SevenNet-l3i5 (machine-learned potential) gives In substituting for Ge in WGeSi (C2/m) (1 in 12) a substitution energy of 1.52 eV.
r2SCAN+SOC gives magnesium substituting for indium in monoclinic Y₂ScInN₄ (#12) (substitution level 1/4) (remark: doubtful: it includes the strain energy of another functional's geometry) a substitution energy of -0.56 eV.
revPBE+D3(BJ) predicts that As substituting for S in HgCdSTe (P-4m2) (1 in 8) (remark: doubtful: it includes the strain energy of another functional's geometry) has a substitution energy of 1.65 eV.
DFT (PBEsol) gives oxygen substituting for nitrogen in cubic Ge₃N₄ (germanium(IV) nitride) (#220) (substitution level 1/16) (remark: doubtful) a substitution energy of -0.49 eV.